Calculated properties

LAK on r2SCAN geometries predicts that an O atom (bonded to 1 In, 1 Ga and 1 Zn; 3.71 Å from the defect) at interstitial H (charge +1; as a hydroxyl; nearest metals Ga at 2.3 Å, Zn at 2.4 Å, Zn at 2.6 Å, In at 2.8 Å and In at 2.8 Å) in amorphous InGaZnO4 (remark: such values missed their lab check; a learned potential made the glass; includes a lasting rearrangement of the glass) has a ¹⁷O quadrupole coupling C_Q (eQV_zz/h) of 5.23 MHz.